| Compound | Space group | Case | Method | Remark | Result |
|---|---|---|---|---|---|
| intermetallic La4ZnAl2 | #166 | - | PET-OMAD-S (machine-learned potential) | - | lowest optical phonon at the zone centre (negative if imaginary) 31.78 cm⁻¹ |
| CaZn2Al2 | Cmme | - | r2SCAN+SOC | - | density of states within about 0.4 eV of the Fermi level 0.323 states/eV per atom |
| barium vanadium nickel phosphide (BaVNiP2) | #119 | - | optB88-vdW | - | net moment 0.19 μB per atom |
| intermetallic WCr3 | #225 | (110) face, 4.1 Å thick film | HSE | - | density of states within about 0.2 eV of the Fermi level 0.748 states/eV per atom |
| Ag2CdZn3Ga2S8 | P1 | Te substituting for S (site 2 of 8), 1 in 16 | r²SCAN | - | substitution energy 1.05 eV |
| tantalum niobium vanadium carbide (Ta4NbV3C8) | #25 | neutral Ta vacancy (Vac_Ta) (site 1 of 3), 32-site supercell, all Δμ = 0 relative to the elemental phases | r²SCAN | - | defect formation energy 4.38 eV |
| intermetallic ZrAuCu | #187 | (11-20) face, 13.4 Å thick film | HISS | - | calculated band gap 0.00 eV |
| La2Pt2GaGe5 | Amm2 | - | GGA-PBEsol | - | calculated band gap 0.00 eV |
| CdNiF4 | Cmmm | - | PBEsol+U | - | mean electron mass 0.46 electron masses |
| Ga3P2As | #186 | neutral As vacancy (V_As), supercell of 36 atoms | mBEEF | doubtful: the moment doesn't fit the electron count, so bands are partly filled on this k-mesh | net spin moment of the cell 0.875 μB; largest spin moment on one atom 0.112 μB |
| Ni9Sn2Sb | I4/mmm | - | r²SCAN | - | density of states within about 0.4 eV of the Fermi level 0.839 states/eV per atom |
| intermetallic HfTi2Rh4In | #12 | - | HSE | - | density of states within about 0.4 eV of the Fermi level 0.526 states/eV per atom |
| niobium iron sulfide (Nb17FeS18) | #160 | - | PBEsol+DMFT | - | largest lasting moment of a d shell in the paramagnet 0.486 μB; largest instantaneous moment of a d shell 1.801 μB |
| MnFe2Si | Fm-3m | Be substituting for Fe, 12.5% Be | GGA-PBEsol | - | density of states within about 0.4 eV of the Fermi level 0.799 states/eV per atom; net spin moment of the cell 12.04 μB; largest spin moment on one atom 2.410 μB |
| RhAsS | P213 | (001) surface, 14.4 Å film | r2SCAN+D3(BJ) | - | surface energy 1.54 J/m² |
| vanadium silicide (V5Si) | #65 | (010) face, 12.2 Å thick film | HSE12s | - | work function 4.91 eV |